{"compound": "orthorhombic platinum silicide", "method": "PBEsol", "near-Fermi-level density of states (DOS, window half-width ≈ 0.2 eV) [states/eV per atom]": 0.234}